low-density a-InGaZnO<sub>4</sub> model with ρ = 5.24 g·cm⁻³, O atom (bonded to 1 In, 1 Ga and 1 Zn at 1.85 to 2.11 Å), melt-quench model no. 5, without defects
functional: r²SCAN
remark: such values missed their lab check; a learned potential made the glass
¹⁷O NMR quadrupolar coupling parameter C_Q: 5.60 MHz
quadrupole asymmetry parameter η: 0.50